DFT results

- manganese ditelluride (MnTe2) (Pa-3): DFT (PBE) magnetic moment 0.37 μB per atom